[PBEsol] hexagonal niobium disulfide (NbS2) [No. 186], ultrathin sheet, 4-layer-thick film: density of states within about 0.2 eV of the Fermi level = 0.566 states/eV per atom
[vdW-DF] Cd6Te3S2Se [Cm]: formation energy = -0.6 eV per atom
[MACE-MPA-0 (machine-learned potential)] rhombohedral HfTaSi2 [No. 166]: formation energy = -0.4 eV per atom
[PBE+D3(BJ)] rhombohedral Al2NP(11-20) surface [No. 160], film thickness 5.2 Å: ionization energy = 5.3 eV
[PBEsol] trigonal HfZrTiN3 [No. 156], S on the N site (next to 3 Hf and 3 Zr), with 16.7% sulfur: lattice constant a = 3.171 Å, lattice constant c = 8.068 Å, mean distance from the doped site to its 6 nearest neighbours = 2.631 Å, change in volume per atom = 7.951 %
[rVV10] In2SeS [R3m], sheet, 3 layers (remark: doubtful): electron affinity = 5.3 eV
[PBEsol] LuS [P63/mmc], (10-10) surface, 15.7 Å film: mean distance to the nearest neighbour = 2.662 Å, distance between the film's outermost nuclei = 14.50 Å, shortest distance between two atoms = 2.619 Å
[HSE06@PBE] monoclinic ordered Ge0.5Si0.5O2 [No. 4], neutral missing O atom (site 3 of 4), cell size N_atoms = 24: calculated widest gap near the Fermi level = 5.443 eV, calculated gap between filled and empty levels = 5.443 eV